Relaxed structures from a DFT study of the reaction O-H* + In(acac)3 → O-In(acac)2* + Hacac (first ligand exchange) on hydroxylated rutile SnO2(110), with 4.7 terminal OH and 4.7 bridging OH per nm²

They can include metastable forms and reference structures, such as a clean host or a free molecule. Learned potentials proposed many of the starting structures, and made any amorphous part.

A slab (H24O108Sn48), relaxed in r2SCAN+rVV10 with the first 90 atoms held:
180
Lattice="11.7086 0 0 4.0184 10.9974 0 0 0 35" pbc="T T F"
H 0.828 0.143 6.003
H 3.453 1.976 6.006
H 6.062 3.806 6
H 8.692 5.643 6.003
H 11.317 7.475 6.007
H 13.927 9.304 6.001
O 2.922 1.295 6.444
O 5.537 3.125 6.444
O 8.164 4.962 6.444
O 10.786 6.794 6.445
O 13.402 8.622 6.445
O 4.319 10.459 6.444
H 6.565 1.755 6.693
H 9.187 3.588 6.692
H 11.807 5.422 6.694
H 2.718 7.256 6.695
H 5.341 9.089 6.694
H 7.963 10.921 6.693
O 7.095 1.01 7.107
O 9.716 2.843 7.107
O 12.337 4.676 7.109
O 3.249 6.51 7.108
O 5.871 8.343 7.108
O 8.492 10.176 7.108
O 9.669 0.12 8.24
O 12.29 1.953 8.241
O 3.202 3.786 8.242
O 5.824 5.618 8.24
O 8.445 7.452 8.241
O 11.066 9.284 8.242
Sn 2.659 1.777 8.392
Sn 5.279 3.61 8.392
Sn 7.901 5.443 8.391
Sn 10.522 7.275 8.392
Sn 13.143 9.109 8.392
Sn 4.056 10.942 8.392
Sn 8.5 1.793 8.464
Sn 11.122 3.626 8.466
Sn 2.034 5.459 8.466
Sn 4.655 7.292 8.465
Sn 7.277 9.125 8.466
Sn 9.898 10.958 8.466
O 4.719 1.633 8.638
O 7.339 3.466 8.635
O 9.961 5.299 8.638
O 12.582 7.132 8.638
O 3.494 8.965 8.635
O 6.116 10.798 8.637
O 7.262 0.776 9.745
O 9.883 2.609 9.745
O 12.504 4.442 9.746
O 3.417 6.274 9.746
O 6.038 8.107 9.745
O 8.659 9.94 9.746
O 11.658 0.071 10.449
O 2.571 1.904 10.45
O 5.192 3.738 10.449
O 7.813 5.57 10.449
O 10.434 7.403 10.45
O 13.056 9.236 10.45
Sn 1.314 0.911 11.747
O 5.114 1.058 11.712
Sn 3.936 2.744 11.747
O 7.735 2.891 11.712
Sn 6.556 4.577 11.747
O 10.356 4.724 11.713
Sn 9.178 6.41 11.747
O 12.977 6.557 11.713
Sn 11.799 8.243 11.747
O 3.89 8.39 11.713
Sn 14.42 10.076 11.748
O 6.511 10.223 11.714
Sn 7.173 0.904 11.802
Sn 9.794 2.737 11.802
Sn 12.415 4.57 11.802
Sn 3.328 6.403 11.802
Sn 5.949 8.236 11.802
Sn 8.57 10.069 11.802
O 9.226 0.759 11.857
O 11.847 2.592 11.857
O 2.76 4.425 11.858
O 5.381 6.258 11.858
O 8.002 8.091 11.858
O 10.623 9.924 11.857
O 2.657 1.782 13.054
O 5.278 3.615 13.054
O 7.899 5.448 13.054
O 10.52 7.28 13.054
O 13.141 9.114 13.054
O 4.054 10.947 13.054
O 9.743 2.806 13.85
O 12.364 4.64 13.847
O 3.277 6.477 13.846
O 5.898 8.309 13.847
O 8.523 10.141 13.847
O 7.125 0.976 13.85
O 9.643 0.163 15.047
O 12.261 1.997 15.046
O 3.178 3.832 15.044
O 5.796 5.664 15.037
O 8.415 7.495 15.044
O 11.041 9.331 15.048
Sn 11.695 0.019 15.1
Sn 2.607 1.853 15.097
Sn 5.231 3.686 15.101
Sn 7.849 5.516 15.101
Sn 13.709 5.512 15.149
Sn 4.621 7.344 15.149
Sn 10.47 7.352 15.098
Sn 13.093 9.184 15.102
Sn 5.847 0.016 15.159
O 4.666 1.7 15.188
Sn 8.467 1.845 15.162
O 7.288 3.531 15.191
Sn 11.083 3.678 15.158
O 9.907 5.365 15.187
O 12.531 7.198 15.191
O 3.443 9.029 15.193
Sn 7.242 9.177 15.151
O 6.063 10.862 15.187
O 12.458 4.518 16.444
O 8.607 10.008 16.444
O 7.211 0.855 16.461
O 9.827 2.685 16.461
O 3.371 6.351 16.451
O 5.979 8.18 16.453
O 2.518 1.978 17.148
O 11.609 0.137 17.157
O 5.149 3.821 17.159
O 7.75 5.64 17.159
O 10.381 7.479 17.15
O 13.011 9.309 17.164
O 5.055 1.114 18.222
O 10.323 4.802 18.224
O 7.693 2.952 18.304
O 12.943 6.636 18.263
O 3.837 8.449 18.312
O 6.456 10.286 18.253
Sn 1.282 0.965 18.429
Sn 3.908 2.787 18.425
Sn 9.142 6.454 18.429
Sn 11.759 8.29 18.429
Sn 14.385 10.132 18.442
Sn 7.12 0.976 18.528
Sn 9.745 2.814 18.528
Sn 6.527 4.62 18.457
Sn 12.364 4.644 18.494
Sn 3.278 6.464 18.505
Sn 5.902 8.311 18.507
Sn 8.519 10.14 18.495
O 11.823 2.635 18.65
O 2.729 4.454 18.64
O 7.976 8.131 18.647
O 9.197 0.802 18.662
O 5.355 6.302 18.711
O 10.594 9.959 18.651
O 2.69 1.742 19.787
O 5.3 3.566 19.798
O 7.938 5.406 19.797
O 10.546 7.238 19.788
O 13.151 9.093 19.805
O 4.083 10.919 19.796
H 3.221 0.994 20.196
H 5.825 2.796 20.204
H 8.481 4.65 20.204
H 11.063 6.478 20.193
H 4.616 10.189 20.218
H 13.641 8.393 20.292
O 6.726 1.423 20.45
O 12.004 5.063 20.443
O 8.259 10.625 20.444
O 9.462 3.329 20.452
O 2.909 6.76 20.479
O 5.721 8.842 20.46
H 6.139 0.747 20.821
H 10.298 3.642 20.828
H 12.825 5.387 20.842
H 7.712 9.949 20.871
H 5.326 8.145 20.994
H 3.557 6.342 21.054

A slab (C10H37InO112Sn48), relaxed in r2SCAN+rVV10 with the first 90 atoms held:
208
Lattice="11.7086 0 0 4.0184 10.9974 0 0 0 35" pbc="T T F"
H 0.828 0.143 6.003
H 3.453 1.976 6.006
H 6.062 3.806 6
H 8.692 5.643 6.003
H 11.317 7.475 6.007
H 13.927 9.304 6.001
O 2.922 1.295 6.444
O 5.537 3.125 6.444
O 8.164 4.962 6.444
O 10.786 6.794 6.445
O 13.402 8.622 6.445
O 4.319 10.459 6.444
H 6.565 1.755 6.693
H 9.187 3.588 6.692
H 11.807 5.422 6.694
H 2.718 7.256 6.695
H 5.341 9.089 6.694
H 7.963 10.921 6.693
O 7.095 1.01 7.107
O 9.716 2.843 7.107
O 12.337 4.676 7.109
O 3.249 6.51 7.108
O 5.871 8.343 7.108
O 8.492 10.176 7.108
O 9.669 0.12 8.24
O 12.29 1.953 8.241
O 3.202 3.786 8.242
O 5.824 5.619 8.24
O 8.445 7.452 8.241
O 11.066 9.284 8.242
Sn 2.659 1.777 8.392
Sn 5.279 3.61 8.392
Sn 7.901 5.443 8.391
Sn 10.522 7.275 8.392
Sn 13.143 9.109 8.392
Sn 4.056 10.942 8.392
Sn 8.5 1.793 8.464
Sn 11.122 3.626 8.466
Sn 2.034 5.459 8.466
Sn 4.655 7.292 8.465
Sn 7.277 9.125 8.466
Sn 9.898 10.958 8.466
O 4.719 1.633 8.638
O 7.339 3.466 8.635
O 9.961 5.299 8.638
O 12.582 7.132 8.639
O 3.494 8.965 8.635
O 6.116 10.798 8.637
O 7.262 0.776 9.745
O 9.883 2.609 9.745
O 12.504 4.442 9.746
O 3.417 6.274 9.745
O 6.038 8.107 9.745
O 8.659 9.94 9.746
O 11.658 0.071 10.449
O 2.571 1.904 10.45
O 5.192 3.738 10.449
O 7.813 5.571 10.449
O 10.434 7.403 10.45
O 13.055 9.236 10.45
Sn 1.314 0.911 11.747
O 5.114 1.058 11.712
Sn 3.936 2.744 11.747
O 7.735 2.891 11.712
Sn 6.556 4.577 11.747
O 10.356 4.724 11.713
Sn 9.178 6.41 11.747
O 12.977 6.557 11.713
Sn 11.799 8.243 11.747
O 3.89 8.39 11.713
Sn 14.42 10.076 11.748
O 6.511 10.223 11.714
Sn 7.173 0.905 11.802
Sn 9.794 2.737 11.802
Sn 12.415 4.57 11.802
Sn 3.328 6.403 11.802
Sn 5.949 8.236 11.802
Sn 8.57 10.069 11.802
O 9.226 0.759 11.857
O 11.847 2.592 11.857
O 2.76 4.425 11.857
O 5.381 6.258 11.858
O 8.002 8.091 11.858
O 10.623 9.924 11.857
O 2.657 1.782 13.054
O 5.278 3.615 13.054
O 7.899 5.448 13.054
O 10.52 7.281 13.055
O 13.141 9.114 13.055
O 4.054 10.947 13.054
O 7.121 0.977 13.848
O 9.74 2.811 13.846
O 12.364 4.644 13.845
O 3.28 6.471 13.847
O 5.901 8.304 13.847
O 8.525 10.139 13.848
O 9.642 0.167 15.035
O 12.262 1.998 15.039
O 5.797 5.664 15.045
O 8.416 7.494 15.045
Sn 11.695 0.018 15.103
Sn 2.604 1.85 15.105
Sn 5.228 3.685 15.1
O 3.174 3.829 15.053
Sn 7.849 5.517 15.102
Sn 10.471 7.351 15.096
Sn 7.243 9.176 15.149
Sn 13.097 9.189 15.104
O 11.041 9.331 15.055
Sn 5.845 0.015 15.159
O 4.664 1.699 15.191
Sn 8.466 1.845 15.154
O 7.287 3.532 15.193
Sn 11.085 3.677 15.151
O 9.908 5.364 15.189
Sn 13.708 5.514 15.151
O 12.531 7.201 15.192
Sn 4.621 7.345 15.152
O 3.445 9.027 15.179
O 6.066 10.86 15.185
O 12.451 4.519 16.439
O 7.209 0.859 16.454
O 9.828 2.685 16.454
O 3.369 6.351 16.452
O 5.982 8.19 16.454
O 8.602 10.011 16.45
O 11.614 0.131 17.148
O 10.378 7.477 17.149
O 2.511 1.954 17.166
O 5.142 3.813 17.157
O 7.756 5.645 17.162
O 13.035 9.32 17.161
O 5.058 1.117 18.238
O 12.926 6.615 18.244
O 7.693 2.961 18.298
O 10.298 4.79 18.259
O 3.847 8.443 18.303
O 6.47 10.275 18.327
Sn 3.897 2.786 18.425
Sn 6.521 4.624 18.443
Sn 9.144 6.46 18.435
Sn 11.775 8.294 18.406
Sn 1.262 0.949 18.464
Sn 7.118 0.983 18.513
Sn 9.754 2.804 18.514
Sn 12.362 4.644 18.49
Sn 3.28 6.467 18.507
Sn 5.891 8.315 18.508
Sn 8.531 10.132 18.504
Sn 14.407 10.141 18.477
O 11.829 2.65 18.632
O 10.607 9.963 18.64
O 9.183 0.807 18.675
O 2.729 4.46 18.652
O 5.358 6.301 18.683
O 7.973 8.127 18.665
O 2.695 1.749 19.809
O 5.301 3.569 19.794
O 7.926 5.415 19.808
O 10.556 7.254 19.787
O 13.166 9.041 19.784
O 4.08 10.93 19.764
H 3.248 1.021 20.212
H 5.831 2.81 20.195
H 8.45 4.675 20.227
H 11.088 6.504 20.188
H 13.689 8.282 20.188
O 12.081 5.11 20.448
O 6.775 1.421 20.462
O 9.571 3.325 20.467
O 2.952 6.885 20.46
O 5.704 8.635 20.522
O 8.374 10.651 20.452
H 6.132 0.769 20.789
H 11.468 4.451 20.813
H 2.319 6.241 20.812
H 9.255 2.583 20.999
H 5.547 7.822 21.022
H 7.864 10.022 20.987
In 4.614 10.201 21.699
H 11.525 9.723 21.779
O 14.235 10.432 22.151
O 0.566 1.286 22.272
H 13.099 4.006 22.387
O 6.57 10.29 22.585
H 7.896 0.143 22.744
C 13.422 9.629 22.709
C 11.984 10.053 22.716
O 4.405 8.44 22.909
C 1.384 1.965 22.964
H 3.837 5.82 23.028
H 9.152 10.629 22.96
C 12.713 3.395 23.21
H 11.628 3.494 23.214
C 3.123 0.225 23.255
C 3.343 7.856 23.311
C 13.764 8.392 23.272
C 2.603 1.495 23.477
H 11.433 9.605 23.542
H 12.962 7.794 23.684
C 8.491 10.861 23.799
C 3.554 6.474 23.857
H 3.197 2.185 24.06
H 1.426 3.77 24.141
H 2.662 6.077 24.337
H 4.912 0.661 24.394
H 8.406 9.952 24.399
H 4.387 6.483 24.561

A slab (C10H37InO112Sn48), relaxed in r2SCAN+rVV10 with the first 90 atoms held:
208
Lattice="11.7086 0 0 4.0184 10.9974 0 0 0 35" pbc="T T F"
H 0.828 0.143 6.003
H 3.453 1.976 6.006
H 6.062 3.806 6
H 8.692 5.643 6.003
H 11.317 7.475 6.007
H 13.927 9.304 6.001
O 2.922 1.295 6.444
O 5.537 3.125 6.444
O 8.164 4.962 6.444
O 10.786 6.794 6.445
O 13.402 8.622 6.445
O 4.319 10.459 6.444
H 6.565 1.755 6.693
H 9.187 3.588 6.692
H 11.807 5.422 6.694
H 2.718 7.256 6.695
H 5.341 9.089 6.694
H 7.963 10.921 6.693
O 7.095 1.01 7.107
O 9.716 2.843 7.107
O 12.337 4.676 7.109
O 3.249 6.51 7.108
O 5.871 8.343 7.108
O 8.492 10.176 7.108
O 9.669 0.12 8.24
O 12.29 1.953 8.241
O 3.202 3.786 8.242
O 5.824 5.619 8.24
O 8.445 7.452 8.241
O 11.066 9.284 8.242
Sn 2.659 1.777 8.392
Sn 5.279 3.61 8.392
Sn 7.901 5.443 8.391
Sn 10.522 7.275 8.392
Sn 13.143 9.109 8.392
Sn 4.056 10.942 8.392
Sn 8.5 1.793 8.464
Sn 11.122 3.626 8.466
Sn 2.034 5.459 8.466
Sn 4.655 7.292 8.465
Sn 7.277 9.125 8.466
Sn 9.898 10.958 8.466
O 4.719 1.633 8.638
O 7.339 3.466 8.635
O 9.961 5.299 8.638
O 12.582 7.132 8.639
O 3.494 8.965 8.635
O 6.116 10.798 8.637
O 7.262 0.776 9.745
O 9.883 2.609 9.745
O 12.504 4.442 9.746
O 3.417 6.274 9.745
O 6.038 8.107 9.745
O 8.659 9.94 9.746
O 11.658 0.071 10.449
O 2.571 1.904 10.45
O 5.192 3.738 10.449
O 7.813 5.571 10.449
O 10.434 7.403 10.45
O 13.055 9.236 10.45
Sn 1.314 0.911 11.747
O 5.114 1.058 11.712
Sn 3.936 2.744 11.747
O 7.735 2.891 11.712
Sn 6.556 4.577 11.747
O 10.356 4.724 11.713
Sn 9.178 6.41 11.747
O 12.977 6.557 11.713
Sn 11.799 8.243 11.747
O 3.89 8.39 11.713
Sn 14.42 10.076 11.748
O 6.511 10.223 11.714
Sn 7.173 0.905 11.802
Sn 9.794 2.737 11.802
Sn 12.415 4.57 11.802
Sn 3.328 6.403 11.802
Sn 5.949 8.236 11.802
Sn 8.57 10.069 11.802
O 9.226 0.759 11.857
O 11.847 2.592 11.857
O 2.76 4.425 11.857
O 5.381 6.258 11.858
O 8.002 8.091 11.858
O 10.623 9.924 11.857
O 2.657 1.782 13.054
O 5.278 3.615 13.054
O 7.899 5.448 13.054
O 10.52 7.281 13.055
O 13.141 9.114 13.055
O 4.054 10.947 13.054
O 7.121 0.977 13.848
O 9.741 2.811 13.847
O 12.364 4.644 13.846
O 3.28 6.471 13.847
O 5.901 8.304 13.847
O 8.525 10.138 13.848
O 9.642 0.167 15.037
O 12.262 1.997 15.04
O 5.797 5.664 15.046
O 8.416 7.494 15.045
Sn 11.696 0.018 15.102
Sn 2.604 1.85 15.105
Sn 5.228 3.685 15.099
O 3.174 3.829 15.054
Sn 7.85 5.516 15.102
Sn 10.471 7.351 15.096
Sn 7.243 9.176 15.149
Sn 13.097 9.188 15.104
O 11.041 9.331 15.056
Sn 5.845 0.015 15.159
O 4.664 1.699 15.191
Sn 8.466 1.845 15.154
O 7.287 3.532 15.193
Sn 11.085 3.676 15.151
O 9.908 5.364 15.19
Sn 13.708 5.513 15.151
O 12.531 7.2 15.193
Sn 4.622 7.345 15.152
O 3.445 9.027 15.18
O 6.066 10.86 15.185
O 12.45 4.519 16.441
O 7.209 0.859 16.453
O 9.828 2.685 16.454
O 3.369 6.351 16.452
O 5.982 8.19 16.454
O 8.602 10.011 16.451
O 11.615 0.13 17.148
O 10.378 7.476 17.15
O 2.511 1.953 17.166
O 5.142 3.813 17.157
O 7.756 5.645 17.162
O 13.034 9.319 17.161
O 5.058 1.116 18.238
O 12.926 6.614 18.245
O 7.693 2.961 18.297
O 10.298 4.79 18.261
O 3.847 8.443 18.303
O 6.471 10.275 18.33
Sn 3.897 2.786 18.424
Sn 6.521 4.624 18.442
Sn 9.144 6.459 18.435
Sn 11.775 8.293 18.406
Sn 1.262 0.949 18.465
Sn 7.118 0.983 18.512
Sn 9.754 2.803 18.515
Sn 12.362 4.644 18.49
Sn 3.28 6.467 18.507
Sn 5.892 8.314 18.508
Sn 8.532 10.131 18.505
Sn 14.407 10.141 18.475
O 11.828 2.65 18.632
O 10.608 9.963 18.642
O 9.183 0.807 18.673
O 2.729 4.46 18.651
O 5.359 6.301 18.684
O 7.973 8.127 18.666
O 2.696 1.748 19.809
O 5.301 3.57 19.793
O 7.926 5.415 19.808
O 10.556 7.253 19.786
O 13.166 9.041 19.784
O 4.079 10.929 19.764
H 3.25 1.02 20.211
H 5.832 2.811 20.194
H 8.45 4.675 20.226
H 11.087 6.506 20.19
H 13.688 8.284 20.188
O 12.085 5.106 20.449
O 6.774 1.422 20.46
O 9.568 3.321 20.467
O 2.953 6.884 20.461
O 5.705 8.634 20.522
O 8.376 10.656 20.453
H 6.129 0.773 20.786
H 11.474 4.447 20.816
H 2.319 6.24 20.812
H 9.244 2.58 20.995
H 5.557 7.821 21.024
H 7.868 10.029 20.991
H 11.58 9.863 21.73
In 4.614 10.198 21.698
O 14.237 10.415 22.161
O 0.558 1.282 22.271
H 13.075 4.001 22.407
O 6.571 10.295 22.582
C 13.429 9.606 22.72
C 11.991 10.033 22.73
H 7.906 0.106 22.922
O 4.417 8.432 22.909
C 1.366 1.959 22.977
H 3.864 5.809 23.015
H 9.163 10.721 22.968
C 12.69 3.386 23.227
H 11.604 3.483 23.229
C 3.112 0.225 23.267
C 3.361 7.84 23.31
C 13.778 8.37 23.278
C 2.581 1.488 23.501
H 11.401 9.474 23.453
H 12.981 7.767 23.691
C 3.58 6.457 23.849
C 8.482 10.868 23.81
H 3.166 2.175 24.097
H 1.399 3.761 24.161
H 2.691 6.052 24.328
H 8.422 9.917 24.342
H 4.866 0.64 24.465
H 4.415 6.466 24.551

A slab (C10H37InO112Sn48), relaxed in r2SCAN+rVV10 with the first 90 atoms held:
208
Lattice="11.7086 0 0 4.0184 10.9974 0 0 0 35" pbc="T T F"
H 0.828 0.143 6.003
H 3.453 1.976 6.006
H 6.062 3.806 6
H 8.692 5.643 6.003
H 11.317 7.475 6.007
H 13.927 9.304 6.001
O 2.922 1.295 6.444
O 5.537 3.125 6.444
O 8.164 4.962 6.444
O 10.786 6.794 6.445
O 13.402 8.622 6.445
O 4.319 10.459 6.444
H 6.565 1.755 6.693
H 9.187 3.588 6.692
H 11.807 5.422 6.694
H 2.718 7.256 6.695
H 5.341 9.089 6.694
H 7.963 10.921 6.693
O 7.095 1.01 7.107
O 9.716 2.843 7.107
O 12.337 4.676 7.109
O 3.249 6.51 7.108
O 5.871 8.343 7.108
O 8.492 10.176 7.108
O 9.669 0.12 8.24
O 12.29 1.953 8.241
O 3.202 3.786 8.242
O 5.824 5.619 8.24
O 8.445 7.452 8.241
O 11.066 9.284 8.242
Sn 2.659 1.777 8.392
Sn 5.279 3.61 8.392
Sn 7.901 5.443 8.391
Sn 10.522 7.275 8.392
Sn 13.143 9.109 8.392
Sn 4.056 10.942 8.392
Sn 8.5 1.793 8.464
Sn 11.122 3.626 8.466
Sn 2.034 5.459 8.466
Sn 4.655 7.292 8.465
Sn 7.277 9.125 8.466
Sn 9.898 10.958 8.466
O 4.719 1.633 8.638
O 7.339 3.466 8.635
O 9.961 5.299 8.638
O 12.582 7.132 8.639
O 3.494 8.965 8.635
O 6.116 10.798 8.637
O 7.262 0.776 9.745
O 9.883 2.609 9.745
O 12.504 4.442 9.746
O 3.417 6.274 9.745
O 6.038 8.107 9.745
O 8.659 9.94 9.746
O 11.658 0.071 10.449
O 2.571 1.904 10.45
O 5.192 3.738 10.449
O 7.813 5.571 10.449
O 10.434 7.403 10.45
O 13.055 9.236 10.45
Sn 1.314 0.911 11.747
O 5.114 1.058 11.712
Sn 3.936 2.744 11.747
O 7.735 2.891 11.712
Sn 6.556 4.577 11.747
O 10.356 4.724 11.713
Sn 9.178 6.41 11.747
O 12.977 6.557 11.713
Sn 11.799 8.243 11.747
O 3.89 8.39 11.713
Sn 14.42 10.076 11.748
O 6.511 10.223 11.714
Sn 7.173 0.905 11.802
Sn 9.794 2.737 11.802
Sn 12.415 4.57 11.802
Sn 3.328 6.403 11.802
Sn 5.949 8.236 11.802
Sn 8.57 10.069 11.802
O 9.226 0.759 11.857
O 11.847 2.592 11.857
O 2.76 4.425 11.857
O 5.381 6.258 11.858
O 8.002 8.091 11.858
O 10.623 9.924 11.857
O 2.657 1.782 13.054
O 5.278 3.615 13.054
O 7.899 5.448 13.054
O 10.52 7.281 13.055
O 13.141 9.114 13.055
O 4.054 10.947 13.054
O 7.121 0.977 13.848
O 9.74 2.811 13.847
O 12.363 4.644 13.846
O 3.28 6.471 13.847
O 5.901 8.304 13.847
O 8.525 10.139 13.848
O 9.642 0.167 15.036
O 12.262 1.997 15.039
O 5.797 5.664 15.046
O 8.416 7.494 15.045
Sn 11.695 0.018 15.102
Sn 2.604 1.85 15.105
Sn 5.228 3.685 15.1
O 3.174 3.829 15.054
Sn 7.85 5.516 15.102
Sn 10.471 7.351 15.096
Sn 7.243 9.176 15.149
Sn 13.096 9.188 15.104
O 11.041 9.331 15.055
Sn 5.845 0.015 15.159
O 4.664 1.699 15.191
Sn 8.467 1.845 15.154
O 7.287 3.532 15.193
Sn 11.085 3.676 15.151
O 9.908 5.364 15.19
Sn 13.708 5.513 15.151
O 12.531 7.2 15.193
Sn 4.622 7.345 15.152
O 3.445 9.027 15.18
O 6.066 10.86 15.185
O 12.451 4.519 16.441
O 7.21 0.859 16.454
O 9.828 2.684 16.454
O 3.369 6.35 16.452
O 5.982 8.19 16.453
O 8.602 10.011 16.451
O 11.615 0.131 17.148
O 10.378 7.477 17.15
O 2.51 1.954 17.166
O 5.142 3.813 17.157
O 7.756 5.645 17.161
O 13.034 9.319 17.161
O 5.058 1.116 18.238
O 12.926 6.614 18.245
O 7.692 2.961 18.297
O 10.298 4.789 18.261
O 3.847 8.443 18.303
O 6.47 10.275 18.328
Sn 3.897 2.786 18.425
Sn 6.521 4.624 18.442
Sn 9.144 6.459 18.434
Sn 11.775 8.293 18.406
Sn 1.261 0.948 18.465
Sn 7.118 0.983 18.512
Sn 9.754 2.803 18.515
Sn 12.362 4.644 18.49
Sn 3.28 6.467 18.507
Sn 5.892 8.315 18.507
Sn 8.532 10.131 18.505
Sn 14.407 10.141 18.475
O 11.828 2.65 18.633
O 10.608 9.963 18.643
O 9.183 0.807 18.674
O 2.729 4.46 18.651
O 5.359 6.301 18.682
O 7.973 8.127 18.665
O 2.695 1.748 19.809
O 5.301 3.57 19.794
O 7.926 5.415 19.808
O 10.555 7.253 19.786
O 13.167 9.041 19.784
O 4.079 10.928 19.764
H 3.249 1.02 20.211
H 5.832 2.812 20.195
H 8.45 4.675 20.226
H 11.087 6.505 20.19
H 13.689 8.282 20.187
O 12.085 5.108 20.449
O 6.775 1.423 20.46
O 9.567 3.322 20.467
O 2.954 6.885 20.46
O 5.707 8.636 20.521
O 8.374 10.654 20.453
H 6.13 0.774 20.789
H 11.475 4.448 20.817
H 2.321 6.241 20.812
H 9.243 2.581 20.996
H 5.561 7.823 21.024
H 7.864 10.026 20.989
H 11.588 9.879 21.72
In 4.614 10.197 21.698
O 14.237 10.415 22.166
O 0.56 1.282 22.27
H 13.095 4.003 22.401
O 6.568 10.291 22.587
C 13.429 9.603 22.72
C 11.991 10.028 22.727
H 7.903 0.097 22.941
O 4.418 8.431 22.909
C 1.372 1.961 22.968
H 3.901 5.812 23.024
H 9.15 10.651 22.97
C 12.698 3.389 23.216
H 11.613 3.489 23.207
C 3.116 0.225 23.262
C 3.361 7.837 23.309
C 13.778 8.365 23.275
H 11.396 9.454 23.434
C 2.59 1.493 23.486
H 12.98 7.762 23.685
C 3.584 6.456 23.85
C 8.484 10.865 23.808
H 3.18 2.184 24.072
H 1.4 3.761 24.154
H 2.688 6.039 24.306
H 4.895 0.661 24.416
H 8.403 9.949 24.396
H 4.399 6.476 24.574
